Simulation summary

Task: estimate the r2SCAN+rVV10 shifted to the HSE06 gap result for C24H16Cl2Cu2N2O2 [P-1].
Answer: calculated onset–gap separation (E_onset − E_gap) 0.26 eV, direct-transition absorption onset at α = 10 × 10⁴ cm⁻¹ 2.24 eV, α_dir(589 nm) 0.00 per μm and limiting efficiency of a 0.5-micrometre-thick solar cell based on the direct absorption spectrum 14.9 %

Q: What does r2SCAN+rVV10 shifted to the HSE06 gap give for triclinic C₂₂H₂₈I₄N₄O₂PtS₂ [P1̄]?
A: The calculated onset–gap separation (E_onset − E_gap) is 0.20 eV, the direct-transition absorption onset at α = 10 × 10⁴ cm⁻¹ is 2.61 eV, the α_dir(589 nm) is 0.00 per μm and the limiting efficiency of a 0.5-micrometre-thick solar cell based on the direct absorption spectrum is 10.5 %.

Task: estimate the r2SCAN shifted to the HSE06 gap + SOC result for Tl4USe5 [I4/m].
Answer: calculated onset–gap separation (E_onset − E_gap) 0.01 eV, direct-transition absorption onset at α = 10 × 10⁴ cm⁻¹ 1.45 eV, α_dir(589 nm) 16 per μm and limiting efficiency of a 0.5-micrometre-thick solar cell based on the direct absorption spectrum 33.1 %

Task: estimate the r2SCAN+rVV10 shifted to the HSE06 gap result for monoclinic Rb₂Sm₂ZrSe₆ [C2/m] (remark: 4f levels left out).
Answer: calculated onset–gap separation (E_onset − E_gap) 0.64 eV, direct-transition absorption onset at α = 10 × 10⁴ cm⁻¹ 2.95 eV, α_dir(589 nm) 0.00 per μm and limiting efficiency of a 0.5-micrometre-thick solar cell based on the direct absorption spectrum 5.0 %

Q: What does r2SCAN+U+rVV10 shifted to the HSE06 gap give for triclinic TlMoCl₅ [P1̄]?
A: The calculated onset–gap separation (E_onset − E_gap) is 0.50 eV, the direct-transition absorption onset at α = 10 × 10⁴ cm⁻¹ is 2.44 eV, the α_dir(589 nm) is 2.5 per μm and the limiting efficiency of a 0.5-micrometre-thick solar cell based on the direct absorption spectrum is 18.4 %.

Q: What does r2SCAN+U shifted to the HSE06 gap give for triclinic Ag₂MnAuCl₈ [P1̄]?
A: The calculated onset–gap separation (E_onset − E_gap) is 0.11 eV, the direct-transition absorption onset at α = 10 × 10⁴ cm⁻¹ is 1.64 eV, the α_dir(589 nm) is 29 per μm and the limiting efficiency of a 0.5-micrometre-thick solar cell based on the direct absorption spectrum is 29.1 %.

Task: estimate the r2SCAN+U shifted to the HSE06 gap result for MnTaVO6 [P-31c].
Answer: calculated onset–gap separation (E_onset − E_gap) 0.01 eV, direct-transition absorption onset at α = 10 × 10⁴ cm⁻¹ 2.18 eV, α_dir(589 nm) 8.0 per μm and limiting efficiency of a 0.5-micrometre-thick solar cell based on the direct absorption spectrum 20.9 %

Task: estimate the r2SCAN+rVV10 shifted to the HSE06 gap result for trigonal CsK₃Na₂As₂ [P3m1].
Answer: calculated onset–gap separation (E_onset − E_gap) 0.22 eV, direct-transition absorption onset at α = 10 × 10⁴ cm⁻¹ 2.00 eV, α_dir(589 nm) 15 per μm and limiting efficiency of a 0.5-micrometre-thick solar cell based on the direct absorption spectrum 22.1 %

Task: estimate the r2SCAN+rVV10 shifted to the HSE06 gap result for C17H16O5 [P-1].
Answer: calculated onset–gap separation (E_onset − E_gap) 0.24 eV, direct-transition absorption onset at α = 10 × 10⁴ cm⁻¹ 2.88 eV, α_dir(589 nm) 0.00 per μm and limiting efficiency of a 0.5-micrometre-thick solar cell based on the direct absorption spectrum 7.1 %

Task: estimate the r2SCAN+rVV10 shifted to the HSE06 gap result for CaAg2GeSe4 [Pmn21].
Answer: calculated onset–gap separation (E_onset − E_gap) 0.08 eV, direct-transition absorption onset at α = 10 × 10⁴ cm⁻¹ 2.70 eV, α_dir(589 nm) 2.4 per μm and limiting efficiency of a 0.5-micrometre-thick solar cell based on the direct absorption spectrum 22.6 %

Task: estimate the r2SCAN+rVV10 shifted to the HSE06 gap result for rhombohedral Sr₈AsP₃Br₄ [R3̄m].
Answer: calculated onset–gap separation (E_onset − E_gap) 0.16 eV, direct-transition absorption onset at α = 10 × 10⁴ cm⁻¹ 2.63 eV, α_dir(589 nm) 0.00 per μm and limiting efficiency of a 0.5-micrometre-thick solar cell based on the direct absorption spectrum 16.1 %

Q: What does r2SCAN+U shifted to the HSE06 gap give for monoclinic Ni₂P₃O₁₀ [P2₁/m]?
A: The calculated onset–gap separation (E_onset − E_gap) is 0.04 eV, the direct-transition absorption onset at α = 10 × 10⁴ cm⁻¹ is 1.23 eV, the α_dir(589 nm) is 15 per μm and the limiting efficiency of a 0.5-micrometre-thick solar cell based on the direct absorption spectrum is 31.8 %.

Task: estimate the r2SCAN+rVV10 shifted to the HSE06 gap result for K2TiSe3 [C2/c].
Answer: calculated onset–gap separation (E_onset − E_gap) 0.05 eV, direct-transition absorption onset at α = 10 × 10⁴ cm⁻¹ 1.86 eV, α_dir(589 nm) 10 per μm and limiting efficiency of a 0.5-micrometre-thick solar cell based on the direct absorption spectrum 26.0 %

Task: estimate the r2SCAN+rVV10 shifted to the HSE06 gap result for UOBr3 [P42/mnm].
Answer: calculated onset–gap separation (E_onset − E_gap) 0.56 eV, direct-transition absorption onset at α = 10 × 10⁴ cm⁻¹ 3.44 eV, α_dir(589 nm) 0.00 per μm and limiting efficiency of a 0.5-micrometre-thick solar cell based on the direct absorption spectrum 3.7 %

Q: What does r2SCAN+rVV10 shifted to the HSE06 gap give for monoclinic Na₃USn₂Se₆ [C2/m]?
A: The calculated onset–gap separation (E_onset − E_gap) is 0.16 eV, the direct-transition absorption onset at α = 10 × 10⁴ cm⁻¹ is 1.94 eV, the α_dir(589 nm) is 13 per μm and the limiting efficiency of a 0.5-micrometre-thick solar cell based on the direct absorption spectrum is 28.4 %.

Task: estimate the r2SCAN shifted to the HSE06 gap result for rhombohedral Li₂PbIrO₆ [R3].
Answer: calculated onset–gap separation (E_onset − E_gap) 0.17 eV, direct-transition absorption onset at α = 10 × 10⁴ cm⁻¹ 1.76 eV, α_dir(589 nm) 37 per μm and limiting efficiency of a 0.5-micrometre-thick solar cell based on the direct absorption spectrum 28.0 %

Task: estimate the r2SCAN+U shifted to the HSE06 gap result for monoclinic Mn₃OF₅ [C2/m].
Answer: calculated onset–gap separation (E_onset − E_gap) 0.10 eV, direct-transition absorption onset at α = 10 × 10⁴ cm⁻¹ 2.56 eV, α_dir(589 nm) 0.00 per μm and limiting efficiency of a 0.5-micrometre-thick solar cell based on the direct absorption spectrum 11.8 %

Task: estimate the r2SCAN shifted to the HSE06 gap result for Ag3MgF6 [P21/c].
Answer: calculated onset–gap separation (E_onset − E_gap) 0.06 eV, direct-transition absorption onset at α = 10 × 10⁴ cm⁻¹ 1.67 eV, α_dir(589 nm) 26 per μm and limiting efficiency of a 0.5-micrometre-thick solar cell based on the direct absorption spectrum 25.7 %

Task: estimate the r2SCAN shifted to the HSE06 gap result for trigonal Tl₂Ni₃PdSe₆ [P3̄m1].
Answer: calculated onset–gap separation (E_onset − E_gap) 0.09 eV, direct-transition absorption onset at α = 10 × 10⁴ cm⁻¹ 1.04 eV, α_dir(589 nm) 69 per μm and limiting efficiency of a 0.5-micrometre-thick solar cell based on the direct absorption spectrum 20.1 %

Q: What does r2SCAN+rVV10 shifted to the HSE06 gap give for Ra2PoF2 [I4/mmm]?
A: The calculated onset–gap separation (E_onset − E_gap) is 0.05 eV, the direct-transition absorption onset at α = 10 × 10⁴ cm⁻¹ is 3.39 eV, the α_dir(589 nm) is 0.00 per μm and the limiting efficiency of a 0.5-micrometre-thick solar cell based on the direct absorption spectrum is 9.2 %.

Q: What does r2SCAN+rVV10 shifted to the HSE06 gap give for triclinic C₁₉H₁₃N₃ [P1̄]?
A: The calculated onset–gap separation (E_onset − E_gap) is 0.05 eV, the direct-transition absorption onset at α = 10 × 10⁴ cm⁻¹ is 3.68 eV, the α_dir(589 nm) is 0.00 per μm and the limiting efficiency of a 0.5-micrometre-thick solar cell based on the direct absorption spectrum is 0.6 %.

Task: estimate the r2SCAN+rVV10 shifted to the HSE06 gap result for monoclinic Cs₂PuI₂Cl₄ [C2/m].
Answer: calculated onset–gap separation (E_onset − E_gap) 0.13 eV, direct-transition absorption onset at α = 10 × 10⁴ cm⁻¹ 2.99 eV, α_dir(589 nm) 3.8 per μm and limiting efficiency of a 0.5-micrometre-thick solar cell based on the direct absorption spectrum 19.0 %

Q: What does r2SCAN+rVV10 shifted to the HSE06 gap give for orthorhombic Pb₃Se₂S [Immm]?
A: The calculated onset–gap separation (E_onset − E_gap) is 0.20 eV, the direct-transition absorption onset at α = 10 × 10⁴ cm⁻¹ is 1.81 eV, the α_dir(589 nm) is 20 per μm and the limiting efficiency of a 0.5-micrometre-thick solar cell based on the direct absorption spectrum is 21.3 %.

Task: estimate the r2SCAN+U shifted to the HSE06 gap result for monoclinic AlCrW₂O₈ [P2/c].
Answer: calculated onset–gap separation (E_onset − E_gap) 0.05 eV, direct-transition absorption onset at α = 10 × 10⁴ cm⁻¹ 3.17 eV, α_dir(589 nm) 4.9 per μm and limiting efficiency of a 0.5-micrometre-thick solar cell based on the direct absorption spectrum 30.8 %

Q: What does r2SCAN+U shifted to the HSE06 gap give for monoclinic Co₃Mn₃Sn₂O₁₆ [Cm]?
A: The calculated onset–gap separation (E_onset − E_gap) is 0.04 eV, the direct-transition absorption onset at α = 10 × 10⁴ cm⁻¹ is 2.94 eV, the α_dir(589 nm) is 0.00 per μm and the limiting efficiency of a 0.5-micrometre-thick solar cell based on the direct absorption spectrum is 8.0 %.

Q: What does r2SCAN shifted to the HSE06 gap give for tetragonal LiSrN [P4₂/mmc]?
A: The calculated onset–gap separation (E_onset − E_gap) is 0.87 eV, the direct-transition absorption onset at α = 10 × 10⁴ cm⁻¹ is 2.67 eV, the α_dir(589 nm) is 2.3 per μm and the limiting efficiency of a 0.5-micrometre-thick solar cell based on the direct absorption spectrum is 11.5 %.

Task: estimate the r2SCAN+U+rVV10 shifted to the HSE06 gap result for tetragonal K₂MnBr₅ [I4mm].
Answer: calculated onset–gap separation (E_onset − E_gap) 0.09 eV, direct-transition absorption onset at α = 10 × 10⁴ cm⁻¹ 1.28 eV, α_dir(589 nm) 12 per μm and limiting efficiency of a 0.5-micrometre-thick solar cell based on the direct absorption spectrum 29.4 %

Task: estimate the r2SCAN+rVV10 shifted to the HSE06 gap result for monoclinic Sr₂LaInTe₄ [P2/m].
Answer: calculated onset–gap separation (E_onset − E_gap) 1.46 eV, direct-transition absorption onset at α = 10 × 10⁴ cm⁻¹ 2.17 eV, α_dir(589 nm) 7.4 per μm and limiting efficiency of a 0.5-micrometre-thick solar cell based on the direct absorption spectrum 3.2 %

Q: What does r2SCAN shifted to the HSE06 gap give for orthorhombic FeSb₄ [C222₁]?
A: The calculated onset–gap separation (E_onset − E_gap) is 0.13 eV, the direct-transition absorption onset at α = 10 × 10⁴ cm⁻¹ is 1.16 eV, the α_dir(589 nm) is 55 per μm and the limiting efficiency of a 0.5-micrometre-thick solar cell based on the direct absorption spectrum is 25.5 %.

Q: What does r2SCAN shifted to the HSE06 gap give for monoclinic La₄CuO₇ [C2/m]?
A: The calculated onset–gap separation (E_onset − E_gap) is 0.11 eV, the direct-transition absorption onset at α = 10 × 10⁴ cm⁻¹ is 3.35 eV, the α_dir(589 nm) is 0.00 per μm and the limiting efficiency of a 0.5-micrometre-thick solar cell based on the direct absorption spectrum is 1.9 %.

Q: What does r2SCAN shifted to the HSE06 gap give for orthorhombic Tb₂ZrSe₅ [Pnma] (remark: 4f levels left out)?
A: The calculated onset–gap separation (E_onset − E_gap) is 0.43 eV, the direct-transition absorption onset at α = 10 × 10⁴ cm⁻¹ is 2.48 eV, the α_dir(589 nm) is 1.5 per μm and the limiting efficiency of a 0.5-micrometre-thick solar cell based on the direct absorption spectrum is 19.1 %.

Q: What does r2SCAN shifted to the HSE06 gap give for tetragonal BaLa₂CuO₅ [I4/mcm]?
A: The calculated onset–gap separation (E_onset − E_gap) is 0.68 eV, the direct-transition absorption onset at α = 10 × 10⁴ cm⁻¹ is 3.33 eV, the α_dir(589 nm) is 0.00 per μm and the limiting efficiency of a 0.5-micrometre-thick solar cell based on the direct absorption spectrum is 3.1 %.